First-principles data

With DFT-PBEsol, we obtain for FeLaSi3 in I4mm a DOS near EF (about ±0.2 eV) of 0.442 states/eV per atom, a Hill shear modulus of 75.36 GPa, a Hill Young's modulus EH of 187.7 GPa, a C11 of 219.9 GPa, a C12 of 62.62 GPa and a C13 of 80.80 GPa.